Calculated properties

Formula & Case & Method & Remark & Result \\
\hline
AlCl₃ on the Al/Rh-terminated (110) surface of RhAl at an initial F coverage of 11.9 atoms nm⁻² & supercell area of 1.01 nm² & optB88-vdW//rev-vdW-DF2 & the same calculation in rev-vdW-DF2 missed its lab check on clean surfaces; the surface itself rearranges; the layer rearranges into a lower form than its reference; an adsorbed state may be short-lived; it may split as it lands; may include a further rebuilding of the surface & adsorption energy (negative values indicate binding) -1.76 eV \\
Ni(iPr-dad)2 adsorbed on Ni/Si-terminated NiSi(111) precovered with 7.8 Ni per nm² & 1.54 nm² cell, iPr-dad: 1,4-diisopropyl-1,4-diazabutadiene & r2SCAN+rVV10//rev-vdW-DF2 & the same calculation in rev-vdW-DF2 missed its lab check on clean surfaces & adsorption energy (negative values indicate binding) -3.43 eV \\
adsorbed CoCl₂ on CoSi(100) (mixed Co/Si termination, 13.7 Si/nm² preadsorbed) & supercell area of 1.17 nm² & optB88-vdW//rev-vdW-DF2 & the same calculation in rev-vdW-DF2 missed its lab check on clean surfaces; it may split as it lands & adsorption energy (negative values indicate binding) -3.58 eV; change in adsorption energy relative to the clean surface (positive = weaker binding) 0.27 eV \\
MeOH adsorbed on GaAs(100)-(2×2), ending in As dimers with one H each & molecularly adsorbed at 0.78 per nm² & r2SCAN+rVV10 & not checked against measurements & E_ads (negative for stable adsorption) -0.41 eV \\
CF₃CHCHC(CF₃)O adsorbed on Al/Cu-terminated θ-CuAl₂(101) & - & rev-vdW-DF2 & this method missed its lab check; the surface itself rearranges & adsorption energy (negative values indicate binding) -2.24 eV; ΔEf [H₂O(g)/CH₄(g)/HF(g)/H₂(g) reference] 7.36 eV \\
adsorbed O₃ on bare Cu(110) & molecularly adsorbed at 0.93 per nm² & vdW-DF2 & the same calculation in r2SCAN+rVV10 missed its lab check; at best metastable, as a reacted form is lower in r2SCAN+rVV10 & E_ads (negative for stable adsorption) -3.15 eV \\
In(acac)3 adsorbed on hydroxylated bixbyite In2O3(111), with 3.4 bridging OH per nm² & molecularly adsorbed at 0.56 per nm² & RPBE-D3//r2SCAN+rVV10 & not checked against measurements; partly dissociated, with a bond stretched by over 18%; a bond of the surface opens & E_ads (negative for stable adsorption) -1.30 eV \\
CH₃NCH₂ on the Al-terminated (110) surface of D0₂₃ ZrAl₃ & - & optB88-vdW//rev-vdW-DF2 & the same calculation in rev-vdW-DF2 missed its lab check & adsorption energy (negative values indicate binding) -1.64 eV; formation energy relative to CH₄(g), NH₃(g) and H₂(g) 1.41 eV \\
SiH₄ on Rh(111) with 2.5 Me-amd nm⁻² preadsorbed & 1.57 nm² cell, Me-amd: N,N'-dimethylacetamidinate & RPBE//rev-vdW-DF2 & the same calculation in rev-vdW-DF2 missed its lab check on clean surfaces; it may split as it lands & adsorption energy (negative values indicate binding) 0.07 eV \\
Al(N(CH3)2)3 adsorbed on Al-terminated RuAl(100) precovered with 1.9 Me-amd per nm² & 1.61 nm² cell, Me-amd: N,N'-dimethylacetamidinate & rev-vdW-DF2 & this method missed its lab check on clean surfaces & adsorption energy (negative values indicate binding) -2.64 eV; change in adsorption energy relative to the clean surface (positive = weaker binding) 0.32 eV \\
InMe3 adsorbed on fluorinated bixbyite Y2O3(111), with 9.3 F per nm² & molecularly adsorbed at 0.52 per nm² & rev-vdW-DF2//r2SCAN+rVV10 & not checked against measurements; one of several forms of this termination & E_ads (negative for stable adsorption) -1.06 eV \\
EtSH adsorbed on bare 4H-SiC(11-20) & molecularly adsorbed at 0.93 per nm² & rev-vdW-DF2//r2SCAN+rVV10 & the same calculation in r2SCAN+rVV10 missed its lab check; at best metastable, as a reacted form is lower in r2SCAN+rVV10 & E_ads (negative for stable adsorption) -1.46 eV \\